Calculations on Hf5ZrCoIn2 intermetallic (Amm2, #38) with r2SCAN yield an average bond length from Hf to its 2 closest atoms of 2.819 angstrom.
With r2SCAN, we obtain for hafnium zirconium aluminum carbide (HfZr2AlC) (Cmc21, #36) an average bond length from Hf to its 2 closest atoms of 2.264 angstrom.